Formula  Space group  System  Method  Remark  Result
monoclinic AlVSe2S2  P2/m, monoclinic  superlattice period 2 + 2  DFT (LDA)  -  electronic DOS in a window of about ±0.4 eV centered on the Fermi energy 0.493 states/eV per atom; maximum site-projected spin moment 0.041 Bohr magnetons
cubic CaZrIr4  F-43m, cubic  superlattice period 1 + 1  DFT-PBEsol  -  electronic DOS in a window of about ±0.4 eV centered on the Fermi energy 0.683 states/eV per atom
orthorhombic HfTiSi2  Cmmm, orthorhombic  -  vdW-DF2  doubtful: it relaxed to a cell whose proportions differ from the given one's by over 8%  electronic DOS in a window of about ±0.4 eV centered on the Fermi energy 0.603 states/eV per atom
trigonal In2Al4As4BiP  P3m1, trigonal  superlattice period 1 + 1  LAK  -  electronic DOS in a window of about ±0.4 eV centered on the Fermi energy 0.133 states/eV per atom
NbMoSe2S2  Cm  1 + 1 superlattice  PBE+D3(BJ)  doubtful  electronic DOS in a window of about ±0.4 eV centered on the Fermi energy 0.457 states/eV per atom
monoclinic Co4AgAuZn2  P21/m, monoclinic  superlattice period 2 + 2  DFT (LDA)  -  electronic DOS in a window of about ±0.4 eV centered on the Fermi energy 1.123 states/eV per atom; near-EF spin polarization -56.96 %; maximum site-projected spin moment 1.364 Bohr magnetons
trigonal TaNbN2  P321, trigonal  -  DFT-PBEsol  -  electronic DOS in a window of about ±0.4 eV centered on the Fermi energy 0.122 states/eV per atom
orthorhombic NbWCN  Pmm2, orthorhombic  -  DFT-PBEsol  -  electronic DOS in a window of about ±0.4 eV centered on the Fermi energy 0.153 states/eV per atom